Calculated properties

| Formula | System | Method | Remark | Result |
|---|---|---|---|---|
| amorphous In-Ga-Zn oxide (In:Ga:Zn = 4:1:1) | O atom (bonded to 2 In and 1 Zn; 3.93 Å from the defect) at an O vacancy with one H 4.2 Å away (charge -1; as H on metal; the missing O was bonded to 1 In and 2 Ga; the metals nearest to the vacant site are Zn at 1.7 Å, In at 1.8 Å, In at 2.3 Å, In at 2.4 Å and Ga at 3.5 Å) | r2SCAN | such values missed their lab check; a learned potential made the glass; metals trap two of the electrons, and in HSE06 such forms are almost never as stable as charge +1 | NQCC C_Q for ¹⁷O 5.04 MHz; quadrupole asymmetry parameter η 0.22 |
| indium gallium oxide (amorphous, 1 In per 1 Ga) | O atom (bonded to 3 In and 1 Ga; 2.49 Å from the defect) at an O vacancy holding one H (charge -1; as H on metal; the missing O was bonded to 3 In and 1 Ga; nearest metals In at 1.6 Å, Ga at 1.7 Å, In at 2.4 Å, In at 2.4 Å and Ga at 3.6 Å) | r2SCAN | such values missed their lab check; a learned potential made the glass; metals trap two of the electrons, and in HSE06 such forms are almost never as stable as charge +1; the sign means little, as η is near 1 | NQCC C_Q for ¹⁷O 3.31 MHz; quadrupole asymmetry parameter η 0.97 |
| indium zinc oxide (amorphous, 1 In per 3 Zn) | O atom (bonded to 2 In and 2 Zn; 3.40 Å from the defect) at interstitial H (charge -1; as H on metal; nearest metals Zn at 1.6 Å, Zn at 2.4 Å, Zn at 2.4 Å, Zn at 2.7 Å and Zn at 3.2 Å) | HSE06 on r2SCAN geometries | such values missed their lab check; a learned potential made the glass; usually not the lowest form at this charge; includes a lasting rearrangement of the glass | NQCC C_Q for ¹⁷O 2.69 MHz |
| indium zinc oxide (amorphous, 2 In per 1 Zn) | O atom (of a hydroxyl; neighbours In at 2.22 Å (which has 6 O), In at 2.25 Å (6 O), In at 2.37 Å (6 O); H at 0.983 Å; 0.98 Å from the defect) at interstitial H (charge +1; as a hydroxyl; nearest metals In at 2.7 Å, In at 2.8 Å, Zn at 2.8 Å, In at 2.9 Å and In at 3.1 Å) | HSE06 on r2SCAN geometries | such values missed their lab check; a learned potential made the glass | NQCC C_Q for ¹⁷O -5.83 MHz; quadrupole asymmetry parameter η 0.59 |
| In2O3 with an amorphous structure | O atom (bonded to 4 In; 3.28 Å from the defect) at an O vacancy (charge +2; the missing O was bonded to 4 In; nearest metals In at 2.3 Å, In at 2.5 Å, In at 2.5 Å, In at 2.7 Å and In at 3.7 Å) | r2SCAN | such values missed their lab check; a learned potential made the glass; the sign means little, as η is near 1 | NQCC C_Q for ¹⁷O -3.07 MHz; quadrupole asymmetry parameter η 1 |
| amorphous In-Ga oxide (In:Ga = 2:1) | O atom (bonded to 3 In and 1 Ga; 3.66 Å from the defect) at interstitial H (charge +1; as a hydroxyl; nearest metals In at 2.3 Å, In at 2.6 Å, In at 2.7 Å, In at 2.7 Å and Ga at 3.0 Å) | HSE06 on r2SCAN geometries | such values missed their lab check; a learned potential made the glass; the sign means little, as η is near 1 | NQCC C_Q for ¹⁷O -3.19 MHz |
| indium gallium oxide (amorphous, 1 In per 2 Ga) | O atom (bonded to 2 In and 2 Ga; 3.27 Å from the defect) at an O vacancy (charge +2; the missing O was bonded to 3 Ga; nearest metals Ga at 2.0 Å, Ga at 2.1 Å, Ga at 2.2 Å, In at 3.2 Å and Ga at 3.7 Å) | HSE06 on r2SCAN geometries | such values missed their lab check; a learned potential made the glass; includes a lasting rearrangement of the glass | NQCC C_Q for ¹⁷O -3.37 MHz |
| indium zinc oxide (amorphous, 1 In per 5 Zn) | O atom (bonded to 2 In and 2 Zn; 2.87 Å from the defect) at an O vacancy holding one H (charge -1; as H on metal; the missing O was bonded to 2 In and 2 Zn; nearest metals Zn at 1.8 Å, In at 2.3 Å, In at 2.4 Å, Zn at 2.7 Å and Zn at 3.6 Å) | r2SCAN | such values missed their lab check; a learned potential made the glass; it may ionize in a larger cell; metals trap two of the electrons, and in HSE06 such forms are almost never as stable as charge +1 | NQCC C_Q for ¹⁷O 2.60 MHz; quadrupole asymmetry parameter η 0.20 |
| amorphous In-Ga-Zn oxide (In:Ga:Zn = 1:1:4) | O atom (bonded to 1 Ga and 3 Zn; 2.45 Å from the defect) at an O vacancy holding two H (charge 0; as two H on metals; the missing O was bonded to 2 In and 2 Zn; nearest metals In at 2.0 Å, Zn at 2.1 Å, Zn at 2.2 Å, In at 2.9 Å and Ga at 3.1 Å) | LAK on r2SCAN geometries | such values missed their lab check; a learned potential made the glass; the sign means little, as η is near 1 | NQCC C_Q for ¹⁷O 3.67 MHz |
| amorphous Ga-Zn oxide (Ga:Zn = 5:1) | O atom (bonded to 3 Ga; 3.27 Å from the defect) at an O vacancy holding one H (charge +1; as H on metal; the missing O was bonded to 3 Ga; nearest metals Ga at 1.6 Å, Ga at 1.9 Å, Ga at 3.0 Å, Ga at 3.2 Å and Ga at 3.6 Å) | r2SCAN | such values missed their lab check; a learned potential made the glass; includes a lasting rearrangement of the glass | NQCC C_Q for ¹⁷O 5.28 MHz; quadrupole asymmetry parameter η 0.72 |
| amorphous Ga-Zn oxide (Ga:Zn = 1:1) | O atom (bonded to 1 Ga and 3 Zn; to 1 Ga and 2 Zn without the defect; 2.04 Å from the defect) at interstitial H (charge -1; as a hydroxyl; nearest metals Ga at 2.5 Å, Zn at 2.6 Å, Zn at 2.8 Å, Zn at 2.8 Å and Ga at 3.1 Å) | HSE06 on r2SCAN geometries | such values missed their lab check; a learned potential made the glass; metals trap two of the electrons; includes a lasting rearrangement of the glass | NQCC C_Q for ¹⁷O 6.01 MHz |
| amorphous In-Ga-Zn oxide (In:Ga:Zn = 1:4:1) | O atom (bonded to 2 In and 1 Ga; 2.75 Å from the defect) at an O vacancy (charge 0; the missing O was bonded to 3 Ga; nearest metals Ga at 1.2 Å, Ga at 1.7 Å, Ga at 3.0 Å, Zn at 3.1 Å and Ga at 3.5 Å) | r2SCAN | such values missed their lab check; a learned potential made the glass | NQCC C_Q for ¹⁷O 5.62 MHz; quadrupole asymmetry parameter η 0.32 |
| amorphous oxide with a metal composition of In:Ga:Zn = 1:2:1 | O atom (bonded to 1 In and 2 Ga; 2.97 Å from the defect) at an O vacancy (charge 0; the missing O was bonded to 1 In, 1 Ga and 1 Zn; nearest metals Ga at 1.7 Å, Zn at 1.7 Å, In at 2.9 Å, Ga at 3.1 Å and Ga at 3.2 Å) | r2SCAN | such values missed their lab check; a learned potential made the glass; includes a lasting rearrangement of the glass | NQCC C_Q for ¹⁷O 6.02 MHz; quadrupole asymmetry parameter η 0.09 |
| indium gallium oxide (amorphous, 3 In per 1 Ga) | O atom (bonded to 3 In and 1 Ga; 3.27 Å from the defect) at an O vacancy holding one H (charge -1; as H on metal; the missing O was bonded to 4 In; nearest metals In at 1.7 Å, In at 2.3 Å, In at 2.4 Å, In at 2.7 Å and In at 3.2 Å) | HSE06 on r2SCAN geometries | such values missed their lab check; a learned potential made the glass; it may ionize in a larger cell; metals trap two of the electrons, and in HSE06 such forms are almost never as stable as charge +1 | NQCC C_Q for ¹⁷O -3.44 MHz |
| amorphous oxide with a metal composition of In:Ga:Zn = 2:1:2 | O atom (bonded to 1 In, 1 Ga and 2 Zn at 1.98 to 2.13 Å), sample 6, generated by quenching, no defect introduced | r2SCAN | such values missed their lab check; a learned potential made the glass | NQCC C_Q for ¹⁷O -2.35 MHz; quadrupole asymmetry parameter η 0.67 |
| gallium zinc oxide (amorphous, 2 Ga per 1 Zn) | O atom (bonded to 3 Ga; 2.68 Å from the defect) at an O vacancy with one H 2.6 Å away (charge -1; as H on metal; the missing O was bonded to 3 Ga; the metals nearest to the vacant site are Ga at 1.4 Å, Ga at 1.6 Å, Ga at 2.2 Å, Ga at 3.4 Å and Zn at 3.4 Å) | HSE06 on r2SCAN geometries | such values missed their lab check; a learned potential made the glass; metals trap two of the electrons | NQCC C_Q for ¹⁷O 6.02 MHz |
| amorphous oxide with a metal composition of In:Ga:Zn = 10:1:1 | O atom (bonded to 4 In; 3.54 Å from the defect) at an O vacancy holding two H (charge +2; as one H on metal and a hydroxyl; the missing O was bonded to 2 In and 1 Ga; nearest metals Ga at 1.8 Å, In at 2.0 Å, In at 2.3 Å, In at 3.2 Å and In at 3.5 Å) | r2SCAN | such values missed their lab check; a learned potential made the glass | NQCC C_Q for ¹⁷O 2.33 MHz; quadrupole asymmetry parameter η 0.23 |
| gallium zinc oxide (amorphous, 1 Ga per 5 Zn) | O atom (bonded to 1 Ga and 2 Zn; 3.94 Å from the defect) at interstitial H (charge -1; as a hydroxyl; nearest metals Ga at 2.3 Å, Zn at 2.6 Å, Zn at 2.7 Å, Ga at 2.7 Å and Ga at 3.4 Å) | HSE06 on r2SCAN geometries | such values missed their lab check; a learned potential made the glass; metals trap two of the electrons, and in HSE06 such forms are almost never as stable as charge +1 | NQCC C_Q for ¹⁷O 4.85 MHz |
| amorphous oxide with a metal composition of In:Ga:Zn = 5:1:3 | O atom (bonded to 1 In and 3 Zn at 1.97 to 2.24 Å), sample 5, generated by quenching, no defect introduced | r2SCAN | such values missed their lab check; a learned potential made the glass | NQCC C_Q for ¹⁷O 2.76 MHz; quadrupole asymmetry parameter η 0.33 |
| amorphous oxide with a metal composition of In:Ga:Zn = 2:3:1 | O atom (bonded to 2 Ga and 1 Zn; 2.83 Å from the defect) at an O vacancy holding one H (charge +1; as H on metal; the missing O was bonded to 1 In and 2 Ga; nearest metals Ga at 1.8 Å, In at 1.9 Å, Ga at 2.8 Å, Ga at 3.3 Å and Ga at 3.4 Å) | r2SCAN | such values missed their lab check; a learned potential made the glass | NQCC C_Q for ¹⁷O 5.07 MHz; quadrupole asymmetry parameter η 0.35 |
| amorphous oxide with a metal composition of In:Ga:Zn = 3:2:1 | O atom (bonded to 3 In and 1 Ga; 2.82 Å from the defect) at interstitial H (charge -1; as H on metal; nearest metals Ga at 1.5 Å, In at 2.3 Å, Ga at 3.4 Å, Ga at 3.7 Å and Zn at 3.8 Å) | HSE06 on r2SCAN geometries | such values missed their lab check; a learned potential made the glass; usually not the lowest form at this charge; includes a lasting rearrangement of the glass | NQCC C_Q for ¹⁷O 3.64 MHz |
| indium gallium oxide (amorphous, 1 In per 5 Ga) | O atom (bonded to 1 In and 2 Ga; 2.85 Å from the defect) at an O vacancy holding one H (charge -1; as H on metal; the missing O was bonded to 1 In and 2 Ga; nearest metals In at 1.9 Å, Ga at 2.0 Å, Ga at 2.8 Å, Ga at 3.5 Å and Ga at 3.6 Å) | r2SCAN | such values missed their lab check; a learned potential made the glass; it may ionize in a larger cell; metals trap two of the electrons, and in HSE06 such forms are almost never as stable as charge +1 | NQCC C_Q for ¹⁷O 4.71 MHz; quadrupole asymmetry parameter η 0.17 |
| Ga2O3 with an amorphous structure | O atom (bonded to 3 Ga; 3.68 Å from the defect) (the lower in coupling of 2 such) at an O vacancy (charge 0; the missing O was bonded to 4 Ga; nearest metals Ga at 2.0 Å, Ga at 2.1 Å, Ga at 2.3 Å, Ga at 2.3 Å and Ga at 3.1 Å) | HSE06 on r2SCAN geometries | such values missed their lab check; a learned potential made the glass | NQCC C_Q for ¹⁷O 5.07 MHz |
| amorphous In-Zn oxide (In:Zn = 5:1) | O atom (bonded to 3 In and 1 Zn; 3.67 Å from the defect) at an O vacancy holding one H (charge +1; as H on metal; the missing O was bonded to 4 In; nearest metals In at 2.0 Å, In at 2.4 Å, In at 2.4 Å, In at 2.9 Å and In at 3.4 Å) | LAK on r2SCAN geometries | such values missed their lab check; a learned potential made the glass | NQCC C_Q for ¹⁷O 1.39 MHz |